DFT results

crystal & symmetry & method & volume [Å³ per atom] \\
\hline
tetragonal TiPt$_2$Cu & I4/mmm & TM & 14.1 \\
orthorhombic Nb$_{11}$Ru & Immm & GGA-PBEsol & 17.1 \\